UNiSb2 (space group No. 129) was studied in r²SCAN, where its interband ε2 (0.5 eV) equals 61, its interband ε2 (0.75 eV) equals 45, its interband ε2 (1 eV) equals 45, its interband ε2 (1.25 eV) equals 33, its interband ε2 (1.5 eV) equals 24 and its interband ε2 (2 eV) equals 14.
Within r²SCAN+rVV10, Ca2GaBi4 (space group I4/mmm) is found to have an interband ε2 (3 eV) of 4.0 and an interband ε2 (5 eV) of 6.2.